Computed values

Calculations on the reaction O-H* + Hf(MeCp)2Me(OMe) → O-Hf(MeCp)2(OMe)* + CH4 (Hf(MeCp)2Me(OMe) = methoxo(methyl)bis(methylcyclopentadienyl)hafnium) at a full inhibitor layer of ethanol (bound by EtOH + OH* → C2H5O* + H2O; 5.9 per nm²) on amorphous HfO2 with 6.7 OH per nm² (1.19 nm² cell) with HSE06-D3(BJ)//r²SCAN+rVV10 (remark: not checked against measurements; a higher saddle may lie on the way; a surface atom is drawn up, over an unknown barrier; an unconfirmed saddle; one patch of a glass that a learned potential made) yield an apparent barrier (transition state vs. separated reactants) of 2.65 eV, a barrier height measured from the adsorbed state of 3.56 eV and an ETS(inhibited) − ETS(uninhibited), each at its best site of 3.31 eV.
Calculations on H2 adsorbed on hydroxylated monoclinic ZrO2(-111), with 4.5 bridging OH per nm², carrying the product of O-H* + MoOCl4 → O-MoOCl3* + HCl (1.33 nm² cell, gas at 10 Pa) with transition-state theory on ωB97M-V//r²SCAN+rVV10 (remark: not checked against measurements) yield a base-10 logarithm of the equilibrium fractional coverage of the intact adsorbate at 250 °C, without reactions of -7.8.
With transition-state theory on r²SCAN+rVV10, we obtain for the reaction RuCpEt(CO)2 → RuC9H10O2* (in which its C bonds to the surface's N; RuCpEt(CO)2 = dicarbonyl(cyclopentadienyl)(ethyl)ruthenium) on bare TiN(100) (1.16 nm² cell, gas at 10 Pa) (remark: this method missed its lab check on sticking probabilities; the product can fall back, so it assumes a further step that takes 1 s; the saddle may be that of another motion) a common logarithm of the net per-site reaction rate in s⁻¹ at 150 °C, competition from other reactions ignored of -5.0, a common logarithm of the net per-site reaction rate in s⁻¹ at 250 °C, competition from other reactions ignored of -4.2, a common logarithm of the net per-site reaction rate in s⁻¹ at 350 °C, competition from other reactions ignored of -5.1 and a common logarithm of the net per-site reaction rate in s⁻¹ at 450 °C, competition from other reactions ignored of -6.6.
With transition-state theory on rev-vdW-DF2//r²SCAN+rVV10, we obtain for the reaction O-H* + Cu(dmap)2 → O-Cu(dmap)* + Hdmap (Cu(dmap)2 = bis(1-dimethylamino-2-propoxo)copper) on non-crystalline SiO2 with 4.1 surface OH groups per square nanometer (supercell area 1.45 nm², p_gas = 10 Pa) (remark: this method missed its lab check on sticking probabilities; no saddle was found; one patch of a glass that a learned potential made; the slab has a lower form) a common logarithm of the net per-site reaction rate in s⁻¹ at 150 °C, competition from other reactions ignored of 4.2, a common logarithm of the net per-site reaction rate in s⁻¹ at 250 °C, competition from other reactions ignored of 4.1, a common logarithm of the net per-site reaction rate in s⁻¹ at 350 °C, competition from other reactions ignored of 4.1 and a common logarithm of the net per-site reaction rate in s⁻¹ at 450 °C, competition from other reactions ignored of 4.1.
With r²SCAN+rVV10, we obtain for the reaction Hacac → acac* + H* (by O-H scission, with the H going to the surface's N; Hacac = acetylacetone (enol)) on bare cubic TaN(100), distorted (1.54 nm² cell) (remark: a structure isn't fully relaxed; its electronic state is in doubt; the ideal slab's distortion is peculiar to this cell) a Bader atomic charge of the Ta atom taking part in the reaction, at the transition state of 1.99 e, a Bader atomic charge of the N atom taking part in the reaction, at the transition state of -1.58 e, a Bader atomic charge of the O atom taking part in the reaction, at the transition state of -1.12 e and a Bader atomic charge of the H atom taking part in the reaction, at the transition state of 0.55 e.
Calculations on MoO2Cl2 adsorbed on a full inhibitor layer of (dimethylamino)dimethyl(octyl)silane (bound by SiMe2(nOct)(NMe2) + H* → SiC10H23* + C2H7N; 2.7 per nm²), less one molecule per cell, on non-crystalline Al2O3 with 7.2 surface OH groups per square nanometer (in-plane cell area 1.11 nm²) with transition-state theory on r²SCAN+rVV10 (remark: not checked against measurements; it binds more strongly between the inhibitors; one patch of a glass that a learned potential made; rates may be too high at low temperature; the slab has a lower form; with estimated vibrations) yield a log10 of the first-order rate constant for molecular desorption in s⁻¹ at 250 °C of 12.8.
With r²SCAN+rVV10, we obtain for the reaction Ru(tmm)(CO)3 → Ru(tmm)(CO)3* (between the inhibitors; Ru(tmm)(CO)3 = tricarbonyl(trimethylenemethane)ruthenium) at a full inhibitor layer of (dimethylamino)dimethyl(octyl)silane (bound by SiMe2(nOct)(NMe2) → SiC12H28N* + ½ H2; 1.9 per nm²) on bare Ru(0001) surface (in-plane cell area 1.57 nm²) (remark: not checked against measurements; the top may be a constrained point on the way into the layer) an apparent barrier (transition state vs. separated reactants) of -0.33 eV and a barrier height measured from the adsorbed state of 0.68 eV.
Calculations on H2O adsorbed on a full inhibitor layer of 1,2,4-triazole (bound by triazole → C2H2N3* + ½ H2; 5.4 per nm²) on bare Cu(111) surface (in-plane cell area 1.48 nm²) with r²SCAN+rVV10 (remark: includes a rearrangement of the surface) yield a nearest-neighbour distance from the molecule's O to surface Cu of 2.07 angstrom, a nearest-neighbour distance from the molecule's H to surface N of 1.86 angstrom and a Bader net charge of the adsorbate of 0.03 e.